## Cl on the Si sublattice at the Σ5 (210)[001] symmetric tilt GB of NiSi2 with the fluorite structure, solute replacing Si at 1.1 Å from the GB plane, coverage of 1 atom per 1.30 nm²
r2SCAN meta-GGA results
remark: not checked against measurements; the solute relaxes over 1 Å off that site
bulk-to-segregation-site energy difference for the solute, substitutional in bulk NiSi2 as reference (negative = exothermic segregation): -1.65 eV